First-principles data

PBEsol ΔSCF on r²SCAN+rVV10 geometries predicts that a surface Ti atom (bonded to 5 O and H; 1.7 Å below the adsorbate-free surface's top heavy atom) beside intact adsorbed SiH2Cl2 on surface-hydroxylated anatase TiO₂(001) (4.7 OH_t/nm²) (coverage 0.78 × 10¹⁴ cm⁻²) (remark: its lab check passed, but had no case like this; the real surface's full reconstruction is left out; partly dissociated, with a bond stretched by over 18%; its calibration, in a metal, may not carry over; less sure for a transition metal in a compound) has a BE(Ti 2p3/2) relative to E_vac of the surface prior to adsorption (single-line experimental calibration) of 463.08 eV.